Simulation summary

Crystal	Functional	Remark	Dissociation barrier of adsorbed N2 (MLIP, on MLIP-relaxed structures) [eV]	Transition-state energy ETS for dissociative adsorption of N2 (ML force field for both relaxation and energies) [eV]	E_ads(dissociated N2, adjacent fragments, MLIP//MLIP) [eV]
B2 TiRu(110) surface	PET-MAD, on structures that it relaxed and DFT didn't	on (110), nearest to Ru and Ti	1.34	-0.18	-1.43